DFT results

DFT (r2SCAN) run on NiMnY2 (Pmc21) finished: maximum magnetic moment on an individual atom = 3.50 μ_B, spontaneous magnetization = 0.00 T, Fermi-level spin polarization magnitude = 0.00 %, E(lowest non-FM order) − E(FM) = -65 meV per magnetic atom
DFT (r2SCAN) run on Nb3TaN4 (P-6) finished: V/N = 11.4 Å³/atom
r2SCAN+rVV10 run on ScVTe2 (P-3m1) finished: volumetric mass density = 6.07 g cm⁻³, formation energy with respect to competing phases = 80 meV/atom, cohesive energy = 4.52 eV atom⁻¹, Fermi-level density of states = 0.60 per eV per atom
HSEsol run on Cs2HgSn (Cmcm) finished: calculated band gap Eg = 0.61 eV
DFT (r2SCAN) run on MgYLaO4 (P21/c) finished: formation energy = -3.49 eV atom⁻¹
r2SCAN+U run on CrCu2O5 (I41/a) finished: modulus of elasticity in shear = 44 GPa, Young's modulus of elasticity = 114 GPa
DFT (r2SCAN) run on Mo2MgN4 (Pmma) (remark: the magnetic order is undecided) finished: maximum magnetic moment on an individual atom = 0.15 μ_B, spontaneous magnetization = 0.12 T, Fermi-level spin polarization magnitude = 25 %, E(lowest non-FM order) − E(FM) = 3 meV per magnetic atom
DFT (r2SCAN) run on Ga6MnCo5Sr12As6O18 (C222) finished: volumetric mass density = 5.84 g cm⁻³, cohesive energy = 4.85 eV atom⁻¹, Fermi-level density of states = 0.081 per eV per atom
r2SCAN+DMFT at 600 K run on Cr12O17 (C2), double counting: following, bands: r2scan, kelvin: 600 finished: magnetic-ion contribution to the states at the poorer edge of that gap = 60 %
DFT (r2SCAN) run on MnO (C2/c) finished: formation energy = -1.87 eV atom⁻¹; vs experiment: MnO (cubic, Fm-3m): formation enthalpy = -385.1 kJ/mol (298 K)
DFT (PBEsol) run on Nb33B6N14(0001) (P321) finished: surface energy γ = 2.87 J m⁻²
DFT (r2SCAN) run on Ti8Sr8C9 (P4/nmm) finished: volumetric mass density = 3.15 g cm⁻³, cohesive energy = 5.25 eV atom⁻¹, Fermi-level density of states = 0.358 per eV per atom